Simulation summary

| formula | symmetry | theory | calculated direct band gap with SOC [eV] |
|---|---|---|---|
| Ba$_2$TiO$_3$(TeO$_3$) | No. 146 | DFT (r2SCAN) | 2.92 |
| SrMg$_5$Sb$_4$ | No. 164 | r²SCAN+rVV10 | 1.66 |
| Cs$_2$SnI$_3$Cl | No. 71 | r²SCAN+rVV10 | 0.97 |
| Rb$_2$MgPo$_2$ | No. 72 | r²SCAN+rVV10 | 1.50 |
| AgIrS2 | P63/mmc | DFT (r2SCAN) | 1.29 |
| CsK$_4$ReO$_6$ | No. 12 | DFT (r2SCAN) | 2.75 |
| BiTiSbO$_6$ | No. 163 | DFT (r2SCAN) | 1.96 |
| Ba$_2$Hg(BO$_3$)$_2$ | No. 12 | DFT (r2SCAN) | 1.89 |